Compound & Space group & Theory & Electronic density of states at the Fermi level N(EF) [per eV per atom] \\
\hline
AuCu3-type UGe₃ & - & r2SCAN meta-GGA & 0.76 \\
Ta₃SiC & #63 & r2SCAN meta-GGA & 0.40 \\
Cu₂Zn₃Ga & #12 & r2SCAN meta-GGA & 0.19 \\
Ti2Ni-type Hf₂Rh & - & r2SCAN meta-GGA & 0.81 \\
SrScTiPt2 & I-4m2 & r2SCAN meta-GGA & 0.68 \\
Al₃C & #166 & r2SCAN meta-GGA & 0.25 \\
Ti₂IrN & #166 & r2SCAN meta-GGA & 0.71 \\
CuTaNbS₄ & #156 & r2SCAN+rVV10 & 0.32 \\